Calculated properties

At the DFT (r2SCAN) level, Y2InAl [P4/mmm] shows a volume-specific absorption cross-section σ_abs/V of a small sphere in H₂O (400–700 nm) of 13 μm²/μm³ and a volume-specific absorption cross-section σ_abs/V of a small sphere in H₂O (700–1350 nm) of 3.2 μm²/μm³.
According to DFT (r2SCAN), intermetallic Mg₄NbRh₅ [P4/mmm, No. 123] has a number of 4d electrons per niobium atom in filled states of 4.0, a centroid of the occupied Nb 4d PDOS (EF = 0) of -3.67 eV, a number of 4d electrons per rhodium atom in filled states of 8.7 and a centroid of the occupied Rh 4d PDOS (EF = 0) of -2.29 eV.
According to r2SCAN+rVV10, the barium titanium sulfide Ba₂TiS₄ [P2₁/c, No. 14] has a first-order pressure coefficient of the electronic gap of -11.4 meV/GPa, a theoretical volumetric deformation potential of the energy gap of 0.43 eV, a theoretical slope of the minimum direct gap vs. ln(V/V0) of 0.40 eV and a bulk modulus of elasticity of 38.3 GPa.
According to DFT (r2SCAN), the potassium tantalum fluoride KTaF₆ [P4₂/mcm, No. 132] has a cohesive energy with SOC of 5.22 eV/atom.
At the DFT (r2SCAN) level, the yttrium platinum silicide YPt₃Si [I4mm, No. 107] (remark: metallic, and in good metals electrons carry most of the heat) shows a Pugh ratio (K/G) of 2.78, a longitudinal sound velocity vL of 4.48 km s⁻¹, a transverse wave speed cT of 2.21 km s⁻¹, a Debye-averaged speed of sound of 2.48 km s⁻¹, a Debye characteristic temperature of 284 K and a glass limit of κ_lat of 0.73 W/m·K.
According to r2SCAN+U, ZnMnP₂O₇ [P-1, No. 2] has an E_above_hull of 8 meV per atom and a ρ of 4.01 g cm⁻³.
According to r2SCAN+rVV10, the thallium strontium protactinium sulfide Tl₃Sr₂PaS₆ [C2/m, No. 12] has a bulk elastic modulus of 42 GPa.
At the DFT (r2SCAN) level, BaCePt2As2 [P-3m1] shows a N(EF) with SOC of 0.85 per eV per atom.
According to DFT (r2SCAN), the hafnium titanium bismuth phosphide HfTiBiP [P-3m1, No. 164] has a reflectance at 450 nm of 47 %, a reflectance at 550 nm of 46 %, a reflectance at 633 nm of 49 % and a reflectance at 650 nm of 50 %.
At the DFT (r2SCAN) level, intermetallic Mg₂Ag₄Ga₅ [Immm, No. 71] shows an average Bader volume of Mg of 7.7 Å³, an average Bader volume of Ag of 21.9 Å³ and an average Bader volume of Ga of 19.1 Å³.
According to DFT (r2SCAN), Sc5TiIn2 [Amm2] has a bulk elastic modulus of 72 GPa.
At the DFT (r2SCAN) level, the bismuth copper iridium oxide BiCuIrO₆ [Pc, No. 7] shows a nearest-neighbour bond length d(Ir–O) of 1.89 Å, a nearest-neighbour bond length d(Cu–O) of 1.98 Å and a nearest-neighbour bond length d(Bi–O) of 2.10 Å.